DFT results

DFT-PBE gives WHfLi2O6 in R3 (-1.5% axial strain in the [0001] direction) (remark: doubtful) an average electron effective mass of 1.24 m_e. rev-vdW-DF2 gives Lu2PCl2Br in P2/m an average electron effective mass of 0.82 m_e. DFT-PBEsol predicts that ZnLiCsF4 in P4/mmm has an average electron effective mass of 0.52 m_e. DFT-PBE gives a sheet of MoS2 (+1% uniaxial strain along a shortest lattice vector) an average electron effective mass of 0.44 m_e. WC gives Cd2SnSiN4 in Pc (+4.5% shear strain between [010] and [001]) an average electron effective mass of 0.12 m_e. GFN1-xTB (tight binding) predicts that WMoSSe3 in P3m1 (-0.75% biaxial strain in the (0001) plane) has an average electron effective mass of 0.77 m_e. DFT-PBE predicts that ordered ScAl0.5Ga0.5O3 in R3 ((0001) biaxial strain, ε = +1.2%) has an average electron effective mass of 0.61 m_e. As measured, unstrained TlCl (phase not stated) has an electron mass of 0.551 m_e (polaron mass, at 5 K or lower, cyclotron resonance). DFT-PBE predicts that TlCl in Cmcm (+1% biaxial strain in the (100) plane) (remark: doubtful) has an average electron effective mass of 0.33 m_e. GLLB-SC predicts that PdNa2C2 in P-3m1 ((0001) biaxial strain, ε = +1.2%) has an average electron effective mass of 0.31 m_e. GFN1-xTB (tight binding) gives a 2D sheet of TiZrPtS6 (biaxial strain ε_∥ = +0.75%) (remark: doubtful) an average electron effective mass of 3.57 m_e. DFT-PBEsol gives a 2D sheet of GeSe (germanium selenide) (uniaxial strain ε_yy = -1.6%, y in-plane and ⊥ shortest lattice vector) an average electron effective mass of 0.32 m_e. rev-vdW-DF2 predicts that ordered W0.25Mo0.75O3 in Pm has an average electron effective mass of 0.95 m_e. DFT-PBEsol predicts that ordered SrHf0.5Ti0.5O3 in Amm2 ((001) biaxial strain, ε = +3%) has an average electron effective mass of 2.84 m_e. rev-vdW-DF2 predicts that AlBN2 in Pmm2 has an average electron effective mass of 0.47 m_e. rev-vdW-DF2 gives B2NP in P-6m2 (at 4.5 GPa) an average electron effective mass of 0.10 m_e. DFT (r2SCAN) predicts that Ti2ScKO6 in Amm2 has an average electron effective mass of 4.67 m_e. SCAN gives CaAl2ZrO6 in R32 an average electron effective mass of 1.39 m_e. PBE+D3(BJ) gives HgCs2S2 in Pbam an average electron effective mass of 0.58 m_e. DFT (r2SCAN) gives Sr2GeMnO6 in P-3m1 (external pressure of 6 GPa) (remark: not the ground state) an average electron effective mass of 2.13 m_e. DFT-PBE predicts that Al3GaIn2As6 in Cm ((010) biaxial strain, ε = -1%) has an average electron effective mass of 0.05 m_e. When GeBi4Te7 (P-3m1) is measured, the electron mass is 0.27 m_e (conductivity mass, strongly degenerate n-type, reflectivity). rev-vdW-DF2 gives GeBi4Te7 in P-3m1 (+3.6% strain along [11-20], no Poisson relaxation) an average electron effective mass of 0.12 m_e. DFT-PBEsol predicts that CdPbSSe in P3m1 has an average electron effective mass of 0.22 m_e. DFT (r2SCAN) predicts that Cd3SSe2 in Cm (-0.5% axial strain in the [001] direction) has an average electron effective mass of 0.12 m_e. DFT (LDA) predicts that ScTaO4 (scandium tantalate) in P-4m2 (external pressure of 7.5 GPa) has an average electron effective mass of 0.60 m_e. DFT (r2SCAN) gives TiSnPb2O6 in Pmm2 (remark: doubtful) an average electron effective mass of 0.64 m_e. PBE+D3 predicts that cubic potassium antimonide (external pressure of 2 GPa) has an average electron effective mass of 0.16 m_e. DFT-PBE predicts that ScInO3 in P3m1 has an average electron effective mass of 0.29 m_e. LDA+U predicts that Li6CdO4 in P42/nmc (on the lattice of Li6ZnO4) has an average electron effective mass of 0.57 m_e. DFT (LDA) predicts that SiAs2O7 in P6_3/m has an average electron effective mass of 0.57 m_e. DFT (r2SCAN) predicts that GaTaC2 in P63mc (on the lattice of GaVC2) has an average electron effective mass of 0.51 m_e. DFT-PBE predicts that Pb2K2Se5 in C2/c (remark: doubtful) has an average electron effective mass of 0.19 m_e. DFT-PBE predicts that K6ZnTe4 in P63mc (-2% biaxial strain in the (0001) plane) has an average electron effective mass of 0.27 m_e.